Crystal & Space group & Case & Method & Remark & Result \\
\hline
CH$_2$CHO* → CH$_2$CO* + H* on Mo(110) & - & - & rev-vdW-DF2 & this method missed its lab check & intrinsic activation energy of the surface step, from the adsorbed reactant 0.57 eV \\
the gas-phase reaction Hf(SiH3)Cl3 → HfCl3 + SiH3 & - & - & PBE0-D3(BJ) & - & Hf-L bond length in the reactant (L = leaving ligand, bound through Si) 2.707 Å; total Wiberg-Mayer bond order to the dissociating ligand 0.92; relaxed force constant of the cleaved bond, before cleavage 120 N/m; atoms-in-molecules (AIM) charge on the leaving ligand in the reactant -0.34 e; bond snapping energy (electronic, unrelaxed fragments) 272 kJ/mol \\
amorphous SiO2 with 4.1 OH per nm² & - & reaction WF6 → WF5* + F* at a full inhibitor layer of acetic acid (bound by AcOH + OH* → C2H3O2* + H2O; 3.4 per nm²), less one molecule per cell,, 1.45 nm² cell, gas at 10 Pa & transition-state theory on optB88-vdW//r2SCAN+rVV10 & not checked against measurements; one patch of a glass that a learned potential made; the product can fall back, so it assumes a further step that takes 1 s; the slab has a lower form; with estimated vibrations & lg(r$_{net}$ / s⁻¹) per site, competing pathways excluded, T = 250 °C -12.4; lg(r$_{net}$ / s⁻¹) per site, competing pathways excluded, T = 400 °C -12.8; lg(r$_{net}$ / s⁻¹) per site, competing pathways excluded, T = 550 °C -13.1 \\
gas-phase dissociation GaCl2(OPh)⁻ → GaCl(OPh) + Cl⁻ & - & - & ωB97M-V//ωB97X-D3(BJ) & not checked against measurements & dissociation energy D_0 2.46 eV \\
one Cl2 molecule on free-standing monolayer h-BN with a triangular nine-atom hole (six B and three N) whose 9 rim atoms each carry one H & - & - & rev-vdW-DF2 on r2SCAN+rVV10 geometries & r2SCAN+rVV10 missed its lab check on the few such cases measured; the gas may also react with the sheet & energy of the physisorbed state relative to the separated adsorbate and surface -0.390 eV \\
amorphous InGaZnO$_4$ & - & O atom (neighbours Ga at 1.98 Å (which has 5 O), Zn at 2.01 Å (3 O), In at 2.23 Å (6 O), In at 2.23 Å (6 O); 3.23 Å from the defect) at an O vacancy (charge +1; the missing O was bonded to 1 Ga and 3 Zn; nearest metals Zn at 1.8 Å, Zn at 1.9 Å, Zn at 2.6 Å, Ga at 3.0 Å and In at 3.4 Å) & r²SCAN & not checked against measurements; a learned potential made the glass; this form is never the stable one in HSE06 & ¹⁷O isotropic hyperfine coupling constant -19.9 MHz; smallest-magnitude principal value of the ¹⁷O hyperfine tensor -12.9 MHz; intermediate-magnitude ¹⁷O A-tensor principal component -13.2 MHz; largest-magnitude principal component of the oxygen-17 hyperfine interaction -33.5 MHz \\
bare Ru(0001) & - & reaction [C5H6O2]H* + RuCp2 → [C5H6O2]Ru(C5H5)* + CpH (RuCp2 = bis(cyclopentadienyl)ruthenium) at a full inhibitor layer of acetylacetone (enol) (bound by Hacac → C5H7O2* + ½ H2; 2.5 per nm²), less one molecule per cell,, 1.57 nm² cell, gas at 10 Pa & transition-state theory on rev-vdW-DF2//r2SCAN+rVV10 & not checked against measurements; from a constrained structure, not a true saddle; with estimated vibrations & lg(r$_{net}$ / s⁻¹) per site, competing pathways excluded, T = 150 °C -2.8; lg(r$_{net}$ / s⁻¹) per site, competing pathways excluded, T = 250 °C -2.3; lg(r$_{net}$ / s⁻¹) per site, competing pathways excluded, T = 350 °C -2.0 \\
zinc-blende Ge$_{0.5}$Si$_{0.5}$ & - & calcium on the silicon site, ordered cell, q = 0, Ca relaxed off-site, n$_{def}$ = 1e20 cm⁻³ & HSE06 (partly with r2SCAN force constants) + T-matrix and Boltzmann transport & the same calculation in r2SCAN missed its lab check; rough, as its electronic state depends on the k-points; the real, disordered material conducts heat much less well; rough, as it relaxed to another structure than r2SCAN's; that move may be an artifact of one k-point; rough, as its distortion may be an artifact of one k-point & lattice thermal conductivity suppression (1 − κ$_L$/κ$_L$,0) at 300 K 81 %; defect contribution to the thermal resistivity at 300 K 33 m K/kW \\
gaseous Hf(OiPr) & - & name: isopropoxohafnium & ωB97M-V//ωB97X-D3(BJ) & not checked against measurements; spin-contaminated & first vertical ionization energy 6.14 eV \\
Sn on Se's site in free-standing monolayer 1T-PtSe2 & - & - & rev-vdW-DF2 & such values missed their lab check & (+1/0) defect level above the top of the valence band 0.17 eV; donor ionization energy (+1/0) 1.13 eV; ε(+1/0) − E$_{vac}$ -5.69 eV; acceptor ionization energy (0/-1) 0.98 eV; (0/-1) defect level below the bottom of the conduction band 0.32 eV; ε(0/-1) − E$_{vac}$ -4.88 eV \\
Ir (iridium) & #225 & Na impurity & r²SCAN & this method missed its lab check on differences between solutes & equilibrium vacancy-mechanism diffusion activation energy Q, measured from its lowest-energy site 4.11 eV \\
SiC (silicon carbide) & #186 & one Pb atom replacing one Si atom at the (4,2)-type single Shockley SF on (0001), 6H polytype, Zhdanov symbol read towards the Si-terminated face, charge state q = 0 & PBEsol on r2SCAN geometries & not checked against measurements & segregation energy at the site closest to the fault plane (negative = bound) 0.052 eV; segregation energy at the lowest-energy site near the fault (negative = bound) -0.001 eV \\